Simulation summary

compound, system, functional, remark, result
amorphous indium gallium zinc oxide with an atomic ratio of In:Ga:Zn = 3:2:1, "O atom (bonded to 3 In; 3.61 Å from the defect) at interstitial H (charge -1; as H on metal; nearest metals Zn at 1.8 Å, In at 1.9 Å, Ga at 2.9 Å, Zn at 3.1 Å and In at 3.1 Å)", r2SCAN meta-GGA, "not checked against measurements; a learned potential made the glass; usually not the lowest form at this charge; without the cell's charged background, about 0.2 eV higher per unit of positive charge; with the core hole its sign may differ", initial-state ΔBE(O 1s) vs. the O mean in the defect-free film -0.20 eV; defect-induced initial-state shift in the O 1s binding energy of the same atom -0.04 eV
tungsten on Si sites in the tetragonal WSi2(110) / N-terminated TiN(111) coincidence interface, "4:9 surface-cell coincidence at 0.2° rotation, TiN strained by 1.2% and 0.4%, one antisite atom per 0.71 nm²", DFT (PBEsol), "not checked against measurements; an idealized interface, with no sites tried inside the TiN", "segregation energy at the most stable site, relative to a substitutional site in bulk WSi2 (negative = favorable segregation) -3.09 eV"
"Si–Si scission by HF2⁻(aq) at SiH-Si in the Si(100) cluster model (dimer backbond, H-terminated Si9 cage)", "direct mechanism with no adduct intermediate, 3 additional explicit waters, etchant concentration 1 mol/L", ωB97M-V/C-PCM//B3LYP-D4, this method missed its lab check; the change with temperature is unreliable; a lower path may exist, decadic logarithm of the Eyring–Polanyi rate per bond in s⁻¹ at 80 °C with etchant at 1 mol dm⁻³ -5.6
wurtzite Al0.67Sc0.33N with Lu on 4.17% of the cation sites, "stress-free, one quasi-random Al30Sc16Lu2N48 cell", HSE06 hybrid DFT, not checked against measurements, a-axis length 3.293 angstrom; lattice parameter c 4.997 angstrom
alpha-aluminum(III) oxide, "(Si_{Al}–O_{i}) defect complex, lowest formation energy configuration for each q", HSE06 hybrid DFT, not checked against measurements, "V_rel (q = -1, EF = VBM) 7.3 Å³; ΔV_rel (q = -1, EF = EC) -0.9 Å³; rate of change of the formation energy with equibiaxial tensile strain in (001), charge -1, Fermi level at the top of the valence band -351 meV/%; strain sensitivity of the defect formation energy under [100] uniaxial tensile stress, signed minimum over orientations (q = -1, Fermi level at VBM) -144 meV/%; strain coefficient of the formation energy (tension positive) for uniaxial loading along [100] with free lateral relaxation, most positive over orientations, charge -1, Fermi level at EV -95 meV/%"
amorphous Ga-Zn oxide (Ga:Zn = 2:1), "Ga atom (neighbours O at 1.81, 1.82 and 1.84 Å; nearest metal Ga at 2.75 Å; 2.63 Å from the defect) at an O vacancy (charge +1; the missing O was bonded to 3 Ga; nearest metals Ga at 1.5 Å, Ga at 2.2 Å, Ga at 2.6 Å, Zn at 3.3 Å and Ga at 3.3 Å)", r2SCAN meta-GGA, a learned potential made the glass; this form is never the stable one in HSE06, s contribution to the local spin moment in the PAW sphere 0.044 electrons; l = 1 projected spin population in the atom's PAW augmentation sphere 0.081 electrons; d spin density integrated over the atom's PAW sphere 0.017 electrons
CH3O-covered Cu(111), 0.9 nm² surface supercell, optB88-vdW//rev-vdW-DF2, -, "average formation energy per adsorbate at a coverage of 1.1 nm⁻², relative to gas-phase CH4, H2O and H2 0.80 eV; average formation energy per adsorbate at a coverage of 3.3 nm⁻², relative to gas-phase CH4, H2O and H2 0.84 eV; average formation energy per adsorbate at a coverage of 4.4 nm⁻², relative to gas-phase CH4, H2O and H2 0.85 eV; average formation energy per adsorbate at a coverage of 5.5 nm⁻², relative to gas-phase CH4, H2O and H2 0.88 eV; average formation energy per adsorbate at a coverage of 6.7 nm⁻², relative to gas-phase CH4, H2O and H2 0.90 eV; average formation energy per adsorbate at a coverage of 7.8 nm⁻², relative to gas-phase CH4, H2O and H2 0.94 eV"
reactant complex of the gas-phase protolysis Rh(acac)(cod) + HCl → Rh(cod)Cl + Hacac, "singlet; Hacac: acetylacetone (enol), acac: acetylacetonate, cod: 1,5-cyclooctadiene", ωB97X-D3(BJ), -, r(Rh–O) of the scissile bond 2.05 angstrom; bond order (Mayer) of the Rh–O bond broken on going from reactants to products 0.58; r(H–Cl) of the scissile bond 1.32 angstrom; bond order (Mayer) of the H–Cl bond broken on going from reactants to products 0.90; Rh–Cl separation for the bond created by the reaction 4.41 angstrom; Mayer bond order of the Rh–Cl bond formed in the reaction 0.00
polar orthorhombic (Pca21) HfO2 with Ce on 25% of the cation sites, "stress-free, one quasi-random Hf24Ce8O64 cell, lowest unconstrained path found for polarization reversal in 32 formula units", HSE06 on r2SCAN+rVV10 geometries, not checked against measurements, switching barrier Eb 19.8 meV per formula unit
"Hf0.5Zr0.5O2 with the monoclinic P21/c structure, Ga acceptors on 12.5% of the cation sublattice, O-site vacancies (3.12%) providing charge compensation", "film constrained in plane to the (111) net of the polar phase, biaxially strained by +2%, own lowest-energy orientation, alloy modeled by one Hf14Zr14Ga4O62 SQS", r2SCAN+rVV10, -, ECN of O 3.3; average bond distance of O to its bonded neighbors 2.103 angstrom
BH2OH adsorbed on Mo(111), -, r2SCAN+rVV10//rev-vdW-DF2, the same calculation in rev-vdW-DF2 missed its lab check, "chemisorption or physisorption energy (negative if bound) -2.19 eV; reaction energy to form it from the gases BH3, H2O and H2 -3.60 eV"
α-cristobalite SiO2(101) terminated by 4.9 non-geminal single silanol groups per nm², "reaction O-SiMe2(NMe2)* + H → O-SiMe2* + HNMe2 (ligand's removal by a hydrogen atom; following O-H* + SiMe2(NMe2)2 → O-SiMe2(NMe2)* + HNMe2; the grafted Si is bonded to one O of the surface), surface cell area 1.63 nm²", r2SCAN+rVV10, the saddle covers only part of the step, Bader charge of reacting Si (TS) 3.10 e; Bader charge of reacting N (TS) -1.37 e; Bader charge of reacting H (TS) 0.00 e
clean Si(001)-(2×1) with its surface layer replaced by Ge, "reaction C (second layer) + Ge (top layer) → C (top layer) + Ge (second layer) (direct exchange between the top two layers; the two bonded atoms swap places directly, with no adatom or vacancy to help), surface cell area 2.36 nm²", rev-vdW-DF2//r2SCAN+rVV10, not checked against measurements, reaction energy (negative = exothermic) 0.31 eV
Mo(110)–amorphous Al2O3–Mo(110) junction with O added at an areal density of 6.2 nm⁻², O atom (bonded to 1 Al at 1.87 Å and 3 Mo at 2.06 to 2.29 Å; 2.9 Å from the defect's centre; 1.4 Å outside the electrode's outer plane) at interstitial H (1.1 Å outside the electrode's outer plane) in a stack, LAK ΔSCF on r2SCAN geometries, "atoms' shifts narrowly missed their lab check; one small model of the interface; the stack has a lower, rebuilt form; the oxide's binding energies are probably too high", "XPS binding energy of O 1s with respect to the Fermi level, calibrated to a single experimental line 530.62 eV"
freestanding WS2 monolayer with adsorbed O3, "adsorbed without dissociation, 0.72/nm²", r2SCAN+rVV10, -, surface preparation energy (distortion to the adsorption geometry) 0.00 eV; adsorbate contribution to the deformation energy 0.01 eV; ΔE_int of the deformed adsorbate and slab -0.29 eV; Ec^nl contribution to E_ads -0.14 eV; change in zero-point energy upon adsorption 0.02 eV; ω_max of the adsorbate (harmonic) 1164 cm-1
gas-phase reaction MoO2Cl2 → MoO2Cl + Cl, -, CCSD(T)//PBE0-D3(BJ), -, enthalpy of bond dissociation at 298 K 402.4 kJ mol⁻¹